- Ni5PtFeMn in Pmmm, substitutional vanadium impurity at the Mn site, 1 out of 4: PET-OMat-S (machine-learned potential) substitution energy -0.3 eV
- SnAg2STe2 in Cm, substitutional Bi impurity at the Te site (BiTe), 1 out of 12: TM (remark: doubtful: it includes the strain energy of another functional's geometry) substitution energy 1.1 eV
- zinc-blende InN, substitutional Se impurity at the N site (SeN), 1 out of 16: LDA (remark: doubtful: it includes the strain energy of another functional's geometry) substitution energy 0.4 eV
- ordered In0.5Ga0.5N in Cm, substitutional O impurity at the N site (ON) (site 8 of 8), 1 out of 16: r2SCAN+rVV10 substitution energy -1.6 eV
- ordered Ga0.4Al0.6 in R-3m, substitutional Zn impurity at the Al site (ZnAl) (next to 6 Al and 6 Ga), 1 out of 21: PBEsol substitution energy 0.1 eV
- Heusler AlPd2Ti in Fm-3m, substitutional Hf impurity at the Ti site (HfTi), 1 out of 8: PBEsol substitution energy -0.2 eV
- CdHg2Zn3S6 in P3m1, Ga substituting for Zn (site 1 of 3), 1 in 12: r2SCAN+SOC substitution energy 1.1 eV
- SnZnLa in P63/mmc, substitutional Zr impurity at the La site (ZrLa) (site 1 of 2), 1 out of 12: HSE06 substitution energy 2.2 eV